At the r2SCAN level, titanium cadmium carbide (Ti₃Cd₄C₂) (R3̄m) (no spin) shows a formation energy of -0.55 eV per atom.

According to r2SCAN, niobium osmium boride (NbOs₃B₂) (P6/mmm) has a formation energy of -0.16 eV per atom.

At the r2SCAN+rVV10 level, PbC₆ClF (P1) shows a formation energy of -0.62 eV per atom.

At the r2SCAN+U level, CoSeO3·H2O (P-1) shows a formation energy of -1.07 eV per atom.

At the r2SCAN level, hafnium osmium boride (HfOsB) (P6̄2m) shows a formation energy of -0.76 eV per atom.

According to r2SCAN, intermetallic PdInSn (R3̄m) (no spin) has a formation energy of -0.43 eV per atom.

According to r2SCAN, platinum iridium oxide (Pt₅IrO₈) (P4̄m2) has a formation energy of -0.58 eV per atom.

At the r2SCAN+D4 level, (H2OCl)(SO3Cl) (Cm) shows a formation energy of -0.85 eV per atom.

According to r2SCAN+U+rVV10, manganese oxide (MnO₂) (Pbcn) has a formation energy of -1.83 eV per atom. In the lab, MnO2 (pyrolusite, β, P42/mnm) shows a formation enthalpy of -520.03 kJ/mol, or -1.7966 eV/atom.

At the r2SCAN level, iron molybdenum oxide (Fe₄Mo₂O₁₃) (P1̄) shows a formation energy of -1.71 eV per atom.

At the r2SCAN+rVV10 level, sodium lead sulfide (Na₂Pb₂S₃) (R3̄m) shows a formation energy of -0.72 eV per atom.

According to r2SCAN, potassium palladium carbide (K₂PdC₄) (P3̄m1) has a formation energy of 0.18 eV per atom.

At the r2SCAN+rVV10 level, hafnium aluminum telluride (Hf₅AlTe₂) (I4/mcm) shows a formation energy of -0.52 eV per atom.

According to r2SCAN, barium platinum arsenide (BaPt₂As₂) (I4/mmm) has a formation energy of -0.86 eV per atom.

According to HSEsol, CsInSn2Te6 (P-31m) has a formation energy of -0.38 eV per atom.

According to r2SCAN, intermetallic Dy₄Ir₇Sn₆ (Im3̄m) has a formation energy of -0.78 eV per atom.

According to r2SCAN, intermetallic LiPdBe (P4/nmm) has a formation energy of -0.37 eV per atom.

At the r2SCAN level, intermetallic K₂SrSn₄ (Cmc2₁) shows a formation energy of -0.38 eV per atom.

At the HSE06 level, ordered Mg₀.₅Zn₀.₅S (I4̄2d) shows a formation energy of -1.26 eV per atom.

According to r2SCAN, thallium zirconium fluoride (TlZrF₆) (Fm3̄m) has a formation energy of -3.15 eV per atom.

According to r2SCAN, sodium chromium hydride (Na₃Cr₂H₉) (P3̄m1) has a formation energy of -0.19 eV per atom.

According to r2SCAN+rVV10, P (Pm-3m) has a formation energy of 0.11 eV per atom. In experiments on P (red), the formation enthalpy is -18 kJ/mol, or -0.187 eV/atom (298 K, relative to white phosphorus).

According to r2SCAN, intermetallic LuY₃ (Pm3̄m) has a formation energy of 0.09 eV per atom.

According to r2SCAN, kappa-Co3AlC (Pm-3m) has a formation energy of -0.10 eV per atom.